Calculated properties

InBi (indium monobismuthide) (I4/m), neutral missing Bi atom, 24-atom host supercell by r²SCAN => density of states within about 0.4 eV of the Fermi level 0.490 states/eV per atom
Sc₂RuIrZn₂ (Pm) by r²SCAN => density of states within about 0.4 eV of the Fermi level 0.437 states/eV per atom